DFT results

When O5SrTeZn [C2/c] is calculated with HSE06 hybrid DFT, the average bond length from Sr to its 7 closest atoms is 2.576 Å. We ran HSE06 hybrid DFT on BaSr3Sn2S8 [C2] and found that its average bond length from Sr to its 7 closest atoms is 3.156 Å and its average bond length from Ba to its 7 closest atoms is 3.263 Å.